Crystal; Space group; Method; Result
AgCa2; C2/m, No. 12; r²SCAN; "principal EFG component V_zz at the Ag site 4.27 ×10²¹ V/m²; Ag-site field-gradient asymmetry parameter 0.52"
Li2CeSnCl8; P-1; r2SCAN+rVV10; "principal EFG component V_zz at the Li site 0.075 ×10²¹ V/m²; Li-site field-gradient asymmetry parameter 0.52; Li quadrupolar coupling constant C_Q (absolute value) 0.073 MHz; highest pure quadrupole resonance frequency of lithium 0.038 MHz; principal EFG component V_zz at the Sn site -8.07 ×10²¹ V/m²; Sn-site field-gradient asymmetry parameter 0.81"
CuNa2O6Pt2; C2/m, No. 12; r2SCAN+U; "principal EFG component V_zz at the Na site -0.66 ×10²¹ V/m²; Na-site field-gradient asymmetry parameter 0.27; Na quadrupolar coupling constant C_Q (absolute value) 1.67 MHz; highest pure quadrupole resonance frequency of sodium 0.843 MHz; principal EFG component V_zz at the Cu site 21.6 ×10²¹ V/m²; Cu-site field-gradient asymmetry parameter 0.16"
KNiPuS3; Cmcm, No. 63; r²SCAN; "principal EFG component V_zz at the K site -0.50 ×10²¹ V/m²; K-site field-gradient asymmetry parameter 0.48; K quadrupolar coupling constant C_Q (absolute value) 0.723 MHz; highest pure quadrupole resonance frequency of potassium 0.375 MHz; principal EFG component V_zz at the Ni site -11.0 ×10²¹ V/m²; Ni-site field-gradient asymmetry parameter 0.33"
AsPoRu; P2_1/c, No. 14; r²SCAN; "principal EFG component V_zz at the Ru site 4.19 ×10²¹ V/m²; Ru-site field-gradient asymmetry parameter 0.79; Ru quadrupolar coupling constant C_Q (absolute value) 46.6 MHz; highest pure quadrupole resonance frequency of ruthenium 12.8 MHz; principal EFG component V_zz at the As site -18.6 ×10²¹ V/m²; As-site field-gradient asymmetry parameter 0.88"
FrInBi2; C2/c; r2SCAN+rVV10; "principal EFG component V_zz at the Fr site 8.49 ×10²¹ V/m²; Fr-site field-gradient asymmetry parameter 0.46; principal EFG component V_zz at the In site 3.31 ×10²¹ V/m²; In-site field-gradient asymmetry parameter 0.55; In quadrupolar coupling constant C_Q (absolute value) 61.8 MHz; highest pure quadrupole resonance frequency of indium 10.0 MHz"
GaNY3; Cmcm, No. 63; r²SCAN; "principal EFG component V_zz at the Ga site 8.30 ×10²¹ V/m²; Ga-site field-gradient asymmetry parameter 0.33; Ga quadrupolar coupling constant C_Q (absolute value) 34.3 MHz; highest pure quadrupole resonance frequency of gallium 17.5 MHz; principal EFG component V_zz at the N site 0.24 ×10²¹ V/m²; N-site field-gradient asymmetry parameter 0.92"
CaLaRhCu; Amm2; r²SCAN; "principal EFG component V_zz at the Ca site 0.55 ×10²¹ V/m²; Ca-site field-gradient asymmetry parameter 0.34; Ca quadrupolar coupling constant C_Q (absolute value) 0.543 MHz; highest pure quadrupole resonance frequency of calcium 0.115 MHz; principal EFG component V_zz at the La site -2.91 ×10²¹ V/m²; La-site field-gradient asymmetry parameter 0.15"